formula & system & theory & remark & mean initial-state O 1s binding-energy shift (relative to the same atoms without the defect) [eV] \\
\hline
low-density amorphous structure of InGaZnO4 at 5.53 grams per cubic centimetre & 11 non-hydroxyl O atoms (those within 4 Å of the defect) at interstitial H (charge +1; as a hydroxyl; nearest metals In at 2.7 Å, In at 2.8 Å, In at 3.0 Å, Ga at 3.2 Å and Ga at 3.3 Å) & DFT (r2SCAN) & not checked against measurements; a learned potential made the glass; includes a lasting rearrangement of the glass; without the cell's charged background, about 0.2 eV higher per unit of positive charge & 0.09 \\